Y4Pd5Pt (space group C2/m, #12) | r2SCAN meta-GGA | NN Y–Pd separation: 2.76 Å | Pd–Pd nearest-neighbor distance: 2.82 Å | NN Pd–Pt separation: 2.82 Å